First-principles data

PET-MAD-S 1.6 (machine-learned potential) gives K$_{2}$TlInSb$_{2}$ (No. 8) a lowest optical phonon frequency at Γ (imaginary shown as negative) of 50.63 1/cm.
PET-OMat-S (machine-learned potential) gives BaLi$_{4}$As$_{2}$ (No. 166) a lowest optical phonon frequency at Γ (imaginary shown as negative) of 73.86 1/cm.
SevenNet-l3i5 (machine-learned potential) gives WRu2Co (Pmm2) a lowest optical phonon frequency at Γ (imaginary shown as negative) of 64.75 1/cm.
PET-OMat-S (machine-learned potential) gives Ga$_{3}$Cu$_{3}$SeS$_{5}$ (No. 157) a lowest optical phonon frequency at Γ (imaginary shown as negative) of 30.16 1/cm.
PET-OMat-S (machine-learned potential) predicts that CoCuAl (No. 216) has a lowest optical phonon frequency at Γ (imaginary shown as negative) of 209.3 1/cm.
rev-vdW-DF2 gives SnSi$_{3}$O$_{6}$ (No. 146) a lowest optical phonon frequency at Γ (imaginary shown as negative) of 142.8 1/cm.
MACE-MPA-0 (machine-learned potential) gives TiCoGeSi (No. 31) a lowest optical phonon frequency at Γ (imaginary shown as negative) of -63.84 1/cm.
MACE-MPA-0 (machine-learned potential) gives Y$_{4}$V$_{3}$GaO$_{12}$ (No. 2) a lowest optical phonon frequency at Γ (imaginary shown as negative) of 87.22 1/cm.
PET-OMAD-S+D3(BJ) (machine-learned potential) predicts that CsNa$_{4}$Cl$_{5}$ (No. 71) has a lowest optical phonon frequency at Γ (imaginary shown as negative) of -56.18 1/cm.
SevenNet-l3i5 (machine-learned potential) gives PtIn2SnO6 (R3) a lowest optical phonon frequency at Γ (imaginary shown as negative) of 48.15 1/cm.
PBEsol gives Ni$_{5}$TlP (No. 123) a lowest optical phonon frequency at Γ (imaginary shown as negative) of 103.6 1/cm.
PET-OMat-S (machine-learned potential) predicts that InZr$_{3}$Bi$_{5}$ (No. 191) has a lowest optical phonon frequency at Γ (imaginary shown as negative) of -76.08 1/cm.